Calculated properties

According to PBEsol, Sc2ZrN3 [P-3m1] has a heat of formation of -2.07 eV/atom.

At the r2SCAN level, Cu3Au5In [Cm] (remark: doubtful: it includes the strain energy of another functional's geometry) shows a heat of formation of -0.06 eV/atom.

At the r2SCAN+rVV10 level, trigonal TaCrN [P31m] (remark: doubtful: it includes the strain energy of another functional's geometry) shows a heat of formation of -0.60 eV/atom.

According to HSE06, triclinic ordered BaSbAs0.5P1.5 [P1] (remark: doubtful: it includes the strain energy of another functional's geometry) has a heat of formation of -0.68 eV/atom.

According to AM05, orthorhombic ordered AlP0.2As0.8 [Imm2] (remark: doubtful: it includes the strain energy of another functional's geometry) has a heat of formation of -0.42 eV/atom.

According to LDA, tetragonal ScTiPd2 [P4/mmm] (remark: doubtful: it includes the strain energy of another functional's geometry) has a heat of formation of -0.67 eV/atom.

At the WC level, triclinic Nb4NiPdS8 [P-1] (remark: doubtful: it includes the strain energy of another functional's geometry) shows a heat of formation of -1.05 eV/atom.

At the SevenNet-l3i5 (machine-learned potential) level, LaFeAl4 [Pmma] shows a heat of formation of -0.49 eV/atom.

At the r2SCAN+SOC level, tetragonal Pt5Au4 [I4/mmm] shows a heat of formation of 0.05 eV/atom.

According to rev-vdW-DF2, monoclinic Bi3GaS3TeSe2 [Pm] has a heat of formation of -0.40 eV/atom.

According to LDA, tetragonal TaPd2 [I4/mmm] (remark: doubtful: it includes the strain energy of another functional's geometry) has a heat of formation of -0.45 eV/atom.

According to PBEsol, L12 TmAl3 has a heat of formation of -0.40 eV/atom.

At the r2SCAN+D3(BJ)-ATM+SOC level, monoclinic SrAgTaS4 [P2_1/m] shows a heat of formation of -1.30 eV/atom.

According to PBEsol, tetragonal Fe4Pt5Ni4 [I4/m] has a heat of formation of -0.12 eV/atom.

At the PET-OMat-S (machine-learned potential) level, cubic VMnRuCo [F-43m] shows a heat of formation of -0.10 eV/atom.

According to HSE06, CSn2Pb [Pmn21] (remark: doubtful: it includes the strain energy of another functional's geometry) has a heat of formation of 0.74 eV/atom.

According to r2SCAN, triclinic La3Y3PSb5 [P1] has a heat of formation of -1.50 eV/atom.

According to LDA, 9R-BaGeO3 [R-3m] has a heat of formation of -2.70 eV/atom.

According to PET-OMat-S (machine-learned potential), Pt2Ni3Sn4 [P3m1] has a heat of formation of -0.36 eV/atom.

According to PBEsol, monoclinic Ni6Mn5Fe [C2/m] (remark: doubtful) has a heat of formation of 0.04 eV/atom.

According to r2SCAN-L, monoclinic Mo3VTeSSe6 [Pm] (remark: doubtful: it includes the strain energy of another functional's geometry) has a heat of formation of -0.69 eV/atom.

According to r2SCAN, cubic CoGaGe [F-43m] has a heat of formation of -0.07 eV/atom.

According to OFR2, monoclinic ordered W0.6Mo0.4Ge0.4Si1.6 [C2/m] (remark: doubtful: it includes the strain energy of another functional's geometry) has a heat of formation of -0.27 eV/atom.

At the r2SCAN level, trigonal ordered In0.25Ga0.5Al0.25P [P3m1] shows a heat of formation of -0.51 eV/atom.